Pd2InAl (P4/mmm) by PBEsol → lowest zone-centre optic mode frequency (negative when imaginary) 89.14 cm^-1, phonon-limited basal-plane resistivity at 300 K 8.760 uOhm cm, phonon resistivity ρ$_{ph}$ parallel to c at T = 300 K 9.724 uOhm cm, total EPC strength λ 0.391, conduction-electron mean free path at 300 K 11.80 nm
NiCuP$_2$ (P$\bar{3}$m1, #164) by GAM → lowest zone-centre optic mode frequency (negative when imaginary) 33.56 cm^-1
NbTi$_5$C$_6$ (P$\bar{3}$m1, #164) by PET-OMAD-S (machine-learned potential) → lowest zone-centre optic mode frequency (negative when imaginary) 110.3 cm^-1
SrMgAgZn (R3m, #160) by MACE-MPA-0 (machine-learned potential) → lowest zone-centre optic mode frequency (negative when imaginary) 76.99 cm^-1
ordered AuAlS$_{0.5}$Se$_{1.5}$ (C2, #5) by PET-OMAD-S+D3(BJ) (machine-learned potential) → lowest zone-centre optic mode frequency (negative when imaginary) 49.17 cm^-1
Cu$_2$ZnSiS$_4$ (Pc, #7), uniaxially strained by -2% along [100] by r2SCAN → lowest zone-centre optic mode frequency (negative when imaginary) 68.00 cm^-1, one-third of the trace of the high-frequency dielectric tensor 6.748, long-wavelength index of refraction (isotropic average) 2.598
HgSnBiP (I2$_1$2$_1$2$_1$, #24) by PET-OMat-S (machine-learned potential) → lowest zone-centre optic mode frequency (negative when imaginary) 18.06 cm^-1
chalcopyrite AgInSe$_2$, +1.5% (110) biaxial strain by LDA → lowest zone-centre optic mode frequency (negative when imaginary) 25.68 cm^-1
ordered Ga$_{0.5}$Al$_{0.5}$BP$_2$ (Amm2, #38) by PBEsol → lowest zone-centre optic mode frequency (negative when imaginary) 101.1 cm^-1
B-Ta$_2$O$_5$ (C2/c, #15), at p = 6 GPa by r2SCAN → lowest zone-centre optic mode frequency (negative when imaginary) 87.36 cm^-1, one-third of the trace of the high-frequency dielectric tensor 5.211, long-wavelength index of refraction (isotropic average) 2.283 [lab value: Ta2O5 (phase not stated) at ambient pressure: electronic permittivity = 4.84 (refractive index squared), refractive index = 2.28 (at 400 nm)]
Zr2CSi (P63/mmc) by PBEsol → lowest zone-centre optic mode frequency (negative when imaginary) 84.65 cm^-1
Cd4S2SeTe (I-42m) by PET-MAD-S 1.6 (machine-learned potential) → lowest zone-centre optic mode frequency (negative when imaginary) 45.61 cm^-1, isotropic average of the lattice thermal conductivity tensor at 300 K 5.022 W/(m K), κ$_L$ (⊥ c, 300 K) 5.233 W/(m K), c-axis component of the lattice thermal conductivity tensor at 300 K 4.601 W/(m K), κ$_l$,avg (300 K, no isotope scattering) 5.093 W/(m K)
ordered PtSe$_{0.5}$S$_{0.5}$ (Fmmm, #69) by r2SCAN → lowest zone-centre optic mode frequency (negative when imaginary) 76.93 cm^-1
Ca$_2$SeS$_2$ (C2/m, #12) by PET-MAD-S 1.6 (machine-learned potential) → lowest zone-centre optic mode frequency (negative when imaginary) -29.34 cm^-1
NbMoPd (P4/nmm, #129), -2% (001) biaxial strain by PBEsol → lowest zone-centre optic mode frequency (negative when imaginary) 106.8 cm^-1
Ti2Pb (P63/mmc) by PET-OMat-S (machine-learned potential) → lowest zone-centre optic mode frequency (negative when imaginary) 25.82 cm^-1